DFT results

TiMo3S6Se2 (Cm, #8), 2D sheet, 2-layer-thick film by PBE+D3(BJ) (remark: doubtful) => work function Φ 5.78 eV
PdAuSn8 (C222, #21), (010) face, 17.7 Å thick film by RPBE => work function Φ 3.86 eV
rock-salt HfN (Fm-3m), (110) surface, 6.4 Å film by GGA-PBE => work function Φ 3.57 eV [experiment: HfN (Fm-3m): work function = 3.7 eV]
In, (0001)-oriented film, thickness of about 8 Å, with substitution of the outermost In by Ag by GGA-PBEsol => work function Φ 4.27 eV
CoPd (P-3m1, #164), (10-10) face, 9.1 Å thick film by DFT-LDA => work function Φ 5.35 eV
TaSi2, (0001)-oriented film, thickness: approx. 9 Å by GGA-PBE => work function Φ 4.22 eV
TiW (Cmmm), (100) surface, 7.8 Å film by GGA-PBE => work function Φ 3.53 eV
rock-salt TiC (Fm-3m, #225), (110) face, 6.1 Å thick film by DFT-LDA => work function Φ 3.98 eV [experiment: work function = 3.7 eV ((110) face)]